Calculated properties

[r2SCAN] alpha-GaN, N vacancy paired with a Ga vacancy, M_tot = 2 μ_B at q = +2, M_tot = 1 μ_B at q = +1 (remark: such energies were too low in their lab check): Eem^vert (e⁻ capture, initial q = +2) = 1.65 eV, vertical photoionization energy for hole emission from charge state +2 = 0.72 eV
[r2SCAN] c-Si, Co interstitial paired with substitutional C, charge 0, C2v symmetry, local vibrational mode: the 3rd highest of 3 found about its light atoms (remark: further local modes may be missing): harmonic wavenumber = 595 cm^-1, vibrational wavenumber in the harmonic approximation using a cell with 64 sites and a single k point = 592 cm^-1, vibrational frequency in the harmonic approximation with the defect's C labelled as ¹³C rather than ¹²C = 577 cm^-1
[r2SCAN] non-crystalline Ga-Zn oxide of metal composition Ga:Zn = 1:2, O atom (bonded to 2 Ga and 1 Zn; to 2 Ga and 2 Zn without the defect; 3.30 Å from the defect) at an O vacancy (charge 0; the missing O was bonded to 1 Ga and 2 Zn; nearest metals Ga at 1.5 Å, Zn at 1.6 Å, Zn at 2.0 Å, Ga at 3.1 Å and Zn at 3.6 Å) (remark: not checked against measurements; a learned potential made the glass; with the core hole its sign may differ): initial-state O 1s core-level shift (CLS) from the mean O binding energy in the defect-free film = -0.09 eV, O 1s binding energy shift in the initial-state approximation, relative to the same atom without the defect = -0.10 eV
[r²SCAN with HSE06 band edges] zinc-blende GeSi, substitutional Nb impurity at the Ge site: max. stable charge state q = 1 e, minimum stable charge state = -1 e